DFT results

W4S3Se4Te in P3m1, at p = 1 GPa by LDA => calculated band gap 0.50 eV